First-principles data

The reaction Ru(dmbd)(CO)3 → Ru(dmbd)(CO)2* + CO (Ru(dmbd)(CO)3 = tricarbonyl(2,3-dimethylbutadiene)ruthenium) on TiN(111) with F adsorbed at full coverage in the would-be N positions of the next layer (0.93 nm² of surface per supercell) was studied in r2SCAN+rVV10, where its lower bound on the saddle-point imaginary frequency equals 56 cm⁻¹ and its ZPE(TS) − ZPE(separated reactants) equals -0.05 eV.

Within r2SCAN+rVV10, the reaction O-H* + Mo(MeCp)(CO)2(NO) → O-Mo(CO)2(NO)* + MeCpH (Mo(MeCp)(CO)2(NO) = dicarbonyl(methylcyclopentadienyl)(nitrosyl)molybdenum) on amorphous Ta₂O₅ surface bearing 4.7 OH groups per nm² (1.27 nm² of surface per supercell) (remark: one patch of a glass that a learned potential made; the slab has a lower form) is found to have a lower bound on the saddle-point imaginary frequency of 943 cm⁻¹ and a ZPE(TS) − ZPE(separated reactants) of -0.13 eV.

Within r2SCAN+rVV10, the reaction C4H10N* + H2O → BuNH2 + OH* at a full inhibitor layer of butylamine (bound by BuNH2 → C4H10N* + ½ H2; 6.1 per nm²) on clean tungsten (110) surface (1.48 nm² of surface per supercell) is found to have a lower bound on the saddle-point imaginary frequency of 130 cm⁻¹ and a ZPE(TS) − ZPE(separated reactants) of 0.06 eV.

Within r2SCAN+rVV10, the reaction C4H10O3P* + H2O → BuPO3H2 + OH* at a full inhibitor layer of butylphosphonic acid (bound by BuPO3H2 + OH* → PC4H10O3* + H2O; 5.4 per nm²) on amorphous Al₂O₃ surface bearing 7.2 OH groups per nm² (1.11 nm² of surface per supercell) (remark: one patch of a glass that a learned potential made; the reference surface relaxed to a lower form; the slab has a lower form) is found to have a lower bound on the saddle-point imaginary frequency of 144 cm⁻¹ and a ZPE(TS) − ZPE(separated reactants) of 0.07 eV.

The reaction N-H* + HfCp(NMe2)3 → N-Hf(C5H5)(NMe2)2* + HNMe2 (HfCp(NMe2)3 = (cyclopentadienyl)tris(dimethylamido)hafnium) on β-Si3N4(0001) with 6.0 Cl and 6.0 NH per nm² (1.50 nm² cell) was studied in r2SCAN+rVV10 (remark: an unconfirmed saddle), where its lower bound on the saddle-point imaginary frequency equals 1538 cm⁻¹.

The reaction Mo(cht)(CO)3 → C10H7MoO3* + H* (by C-H scission; Mo(cht)(CO)3 = tricarbonyl(cycloheptatriene)molybdenum) on OH-terminated a-WO₃ (4.1 OH/nm²) as a model for tungsten native oxide (1.46 nm² of surface per supercell) was studied in r2SCAN+rVV10 (remark: an unconfirmed saddle; one patch of a glass that a learned potential made), where its lower bound on the saddle-point imaginary frequency equals 1252 cm⁻¹.

Within r2SCAN+rVV10, the reaction Mo(NtBu)2(NMe2)* + H2 → MoH(NtBu)(NHtBu)(NMe2)* on Cu2O(100) with 5.6 bridging OH per nm² (a model of copper's native oxide), carrying the product of O-H* + Mo(NtBu)2(NMe2)2 → O-Mo(NtBu)2(NMe2)* + HNMe2 (1.43 nm² of surface per supercell) is found to have a lower bound on the saddle-point imaginary frequency of 670 cm⁻¹.

The reaction C4H9S* + H2 → BuSH + H* at a full inhibitor layer of butanethiol (bound by BuSH + OH* → C4H9S* + H2O; 5.7 per nm²) on wurtzite-structure (B4) CoO(0001) with 5.7 bridging OH per nm², standing in for the native oxide of cobalt (1.40 nm² of surface per supercell) was studied in r2SCAN+rVV10 (remark: an unconfirmed saddle; the reference surface relaxed to a lower form; the surface rearranged as it relaxed), where its lower bound on the saddle-point imaginary frequency equals 306 cm⁻¹ and its ZPE(TS) − ZPE(separated reactants) equals 0.13 eV.

The reaction Hf(MeCp)2Me2 → C14H19Hf* + H* (by C-H scission; Hf(MeCp)2Me2 = dimethylbis(methylcyclopentadienyl)hafnium) on amorphous MoO₃ with 4.1 OH/nm² (model of the native oxide on Mo) (1.46 nm² of surface per supercell) was studied in r2SCAN+rVV10 (remark: an unconfirmed saddle; one patch of a glass that a learned potential made), where its lower bound on the saddle-point imaginary frequency equals 419 cm⁻¹.

Within r2SCAN+rVV10, the reaction Ru(acac)2(CO)2 → Ru(acac)(CO)2* + acac* (Ru(acac)2(CO)2 = bis(acetylacetonato)dicarbonylruthenium) on hydroxylated m-ZrO₂(-111) surface (4.5 bridging OH/nm²) (1.33 nm² of surface per supercell) is found to have a lower bound on the saddle-point imaginary frequency of 99 cm⁻¹ and a ZPE(TS) − ZPE(separated reactants) of 0.01 eV.